r2SCAN meta-GGA run on monoclinic HfO2 (P21/c), vacancy of O next to interstitial H, charge -1, on the O site with 4 Hf at 2.14 to 2.25 Å finished: Bader charge of Hf (one atom 1.8 Å from the defect's centre) = 2.33 e, Bader charge of Hf (one atom 2.0 Å from the defect's centre) = 2.38 e, Bader charge of O (mean over 2 atoms 2.4 Å from the defect's centre) = -1.35 e, Bader charge of Hf (one atom 2.4 Å from the defect's centre) = 2.53 e, Bader charge of O (mean over 2 atoms 2.7 Å from the defect's centre) = -1.30 e, Bader charge of Hf (one atom 2.9 Å from the defect's centre) = 2.09 e
r²SCAN on r²SCAN+rVV10 geometries run on α-cristobalite SiO2(101) slab with single (Q3) silanols at a coverage of 4.9 nm⁻², Hf atom (in Cl2HHfS; bonded to 2 Cl and S, and to 2 O of the surface) of the adsorbed product of the step O-HfCl3* + H2S → O-HfCl2(SH)* + HCl (earlier: HfCl4 binds at O-H and loses Cl as HCl), coverage 0.61 per nm² (remark: the product may have lower forms) finished: Bader charge of Hf (ground state) = 2.42 e, Bader charge of Hf (with the core hole, counting its charge) = 2.44 e, adsorbate's gain of Bader electrons with the core hole (which overstates the charge transfer) = 0.29